DFT (r2SCAN) run on half-Heusler titanium cobalt antimonide (331), spin-restricted (remark: may be polar) finished: surface formation energy = 2.1 J/m^2
DFT (r2SCAN) run on YSi3 (301) [I4/mmm] finished: surface formation energy = 0.9 J/m^2
r2SCAN+rVV10 run on CuPt3O4 (011) [Pmna] (remark: may be polar) finished: surface formation energy = 1.7 J/m^2
DFT (r2SCAN) run on SrAu2Sn2 (112) [P4/nmm] finished: surface formation energy = 0.6 J/m^2
DFT (r2SCAN) run on Au2Cd3 (100) [Cmcm] finished: surface formation energy = 0.7 J/m^2
DFT (r2SCAN) run on MgBe3B2N2 (0001) [R3m] finished: surface formation energy = 1.6 J/m^2
r2SCAN+rVV10 run on dreyerite (BVO), (101) facet finished: surface formation energy = 0.6 J/m^2
DFT (r2SCAN) run on TaBeB (0001) [P-6m2] finished: surface formation energy = 4.1 J/m^2